Simulation summary

According to PBEsol, monoclinic InGa<sub>2</sub>AlO<sub>6</sub> (No. 8) has a bulk modulus B<sub>0</sub> of 157 GPa.